{"compound": "bare Mo(110) slab", "system": "reaction C7H5O* + H2 → benzaldehyde + H* at a full inhibitor layer of benzaldehyde (bound by benzaldehyde → C7H5O* + ½ H2; 2.0 per nm²), 1.54 nm² supercell", "method": "RPBE//r2SCAN+rVV10", "remark": "r2SCAN+rVV10 missed its lab check on layers' densities and losses", "reaction energy to the adsorbed products, relative to the separated reactants [eV]": -0.64, "net reaction energy with reactants and products at infinite separation [eV]": 0.52, "product desorption energy [eV]": 1.17}
{"compound": "N2H4* → 2 NH2* on Ru(0001)", "method": "optB88-vdW//rev-vdW-DF2", "remark": "not checked against measurements", "energy change of the surface reaction, each species adsorbed on its own [eV]": -1.67}
{"compound": "SiOCH, modeled as methylated amorphous SiO2 with 2.8 Si-CH3 and 1.4 OH per nm²", "system": "reaction [C4H10O3P]* + Ru(chd)(CO)3 → [C4H10O3P]Ru(chd)(CO)2* + CO (Ru(chd)(CO)3 = tricarbonyl(1,3-cyclohexadiene)ruthenium) at a full inhibitor layer of butylphosphonic acid (bound by BuPO3H2 + OH* → PC4H10O3* + H2O; 0.7 per nm²), 1.45 nm² supercell", "method": "optB88-vdW//r2SCAN+rVV10", "remark": "not checked against measurements; one patch of a glass that a learned potential made; the slab may have a lower form", "reaction energy to the adsorbed products, relative to the separated reactants [eV]": 0.56, "net reaction energy with reactants and products at infinite separation [eV]": 0.81}
{"compound": "Cu2O(100) with 5.6 bridging OH per nm² (a model of copper's native oxide)", "system": "reaction OH* + BuPO3H2 → O2P(OH)Bu* + H2O (BuPO3H2 = butylphosphonic acid), 1.43 nm² cell", "method": "HSE06-D3(BJ)//r2SCAN+rVV10", "remark": "not checked against measurements", "reaction energy to the adsorbed products, relative to the separated reactants [eV]": -1.15, "net reaction energy with reactants and products at infinite separation [eV]": -1.16, "overall energy change from isolated reactants to isolated products (with annealing of the surface) [eV]": -1.34, "product desorption energy [eV]": -0.01}
{"compound": "reaction Ta((CH3)3CN)(N(CH3)2)2(NH2)* → Ta((CH3)3CN)(N(CH3)2)2(NH)* + H* on N-terminated ε-TaN(10-11)", "method": "r2SCAN+rVV10//rev-vdW-DF2", "remark": "this method puts whole depositions too far uphill", "energy change of the surface reaction, each species adsorbed on its own [eV]": -1.02}
{"compound": "MoO2(NH)Br2* → MoO2(NH)Br* + Br* on the Mo/N-terminated β-Mo2N(001) surface", "method": "RPBE//rev-vdW-DF2", "remark": "this method puts whole depositions too far uphill; the program warned about an electronic state", "energy change of the surface reaction, each species adsorbed on its own [eV]": -1.03}
{"compound": "SiCl3OH* ⟶ SiCl3* + OH* dissociation on the mixed Ru/Si-terminated (110) facet of RuSi (CsCl type)", "method": "r2SCAN+rVV10//rev-vdW-DF2", "remark": "not checked against measurements", "energy change of the surface reaction, each species adsorbed on its own [eV]": -0.27}
{"compound": "the reaction SiI* + H* → HI* + Si* on Si-terminated tetragonal MoSi2(112) precovered with 7.3 Si per nm²", "system": "1.24 nm² cell", "method": "r2SCAN+rVV10//rev-vdW-DF2", "remark": "not checked against measurements; the surface itself rearranges; the layer rearranges into a lower form than its reference; an adsorbed state may be short-lived; the search may have missed a lower arrangement of the layer", "energy change of the surface reaction, each species adsorbed on its own [eV]": 1.27}
{"compound": "bare W(110) slab", "system": "reaction C2H5O* + H2O → EtOH + OH* at a full inhibitor layer of ethanol (bound by EtOH → C2H5O* + ½ H2; 6.7 per nm²), 1.48 nm² supercell", "method": "r2SCAN+rVV10", "remark": "this method missed its lab check on layers' densities and losses; the gaseous product is hardly bound there", "reaction energy to the adsorbed products, relative to the separated reactants [eV]": -0.59}
{"compound": "surface reaction SiH2(CH3)2_ads → SiH2CH3_ads + CH3_ads over Cu(111)", "method": "rev-vdW-DF2", "remark": "not checked against measurements", "energy change of the surface reaction, each species adsorbed on its own [eV]": 0.49}
{"compound": "the reaction cyclo[C(CHC)CHCHCHCH]* → CHCHCHCHCCHC* on Rh(111)", "method": "RPBE//rev-vdW-DF2", "remark": "not checked against measurements", "energy change of the surface reaction, each species adsorbed on its own [eV]": 0.34}
{"compound": "amorphous Al2O3 with 7.2 OH per nm²", "system": "reaction O-H* + Hf(NMe2)4 → O-Hf(NMe2)3* + HNMe2 (Hf(NMe2)4 = tetrakis(dimethylamido)hafnium) at a full inhibitor layer of acetic acid (bound by AcOH + OH* → C2H3O2* + H2O; 5.4 per nm²), less one molecule per cell,, 1.11 nm² cell", "method": "HSE06-D3(BJ)//r2SCAN+rVV10", "remark": "not checked against measurements; one patch of a glass that a learned potential made; the reference layer relaxed to a lower form; the slab has a lower form", "net reaction energy with reactants and products at infinite separation [eV]": 0.14}